Calculated properties

## NiAl (CsCl type) (1 1 1) APB, Al-rich, displacement vector 1/2[1 1̄ 1]
RPBE results
remark: not checked against measurements
anti-phase boundary energy with μ_Al set to that of elemental aluminum: 0.297 J/m^2

## the Ru-rich antiphase boundary on (2 1 0) with displacement vector 1/2[1 -1 1] in CsCl-type RuAl
RPBE results
remark: not checked against measurements
anti-phase boundary energy with μ_Al set to that of elemental aluminum: 1.545 J/m^2

## the a fault with a vector of about [0.67 -0.67 0.5], which began as the antiphase boundary on (1 1 0) with displacement vector 1/2[1 -1 1] in CsCl-type IrAl
DFT (PBEsol) results
remark: not checked against measurements; it slid to another displacement vector as it relaxed
APB energy: 0.527 J/m^2